formula	space group	system	theory	remark	result
hexagonal lanthana	-	point defect Cr_La, charge 0, spin 3/2, about Cs symmetry, nucleus: Cr with 4 O at 1.86 to 1.94 Å, part of the defect and with the most spin	PBEsol on HSE06 geometries	not checked against measurements	⁵³Cr quadrupole coupling constant -20.6 MHz
wurtzite AlN	P63mc	Cr on Al's site, charge +2, spin 1/2, about Cs symmetry, nucleus: Cr with 4 N at 1.79 to 1.81 Å, part of the defect and with the most spin	DFT-HSE06	not checked against measurements	⁵³Cr quadrupole coupling constant -31.4 MHz; nuclear quadrupole coupling asymmetry η 0.17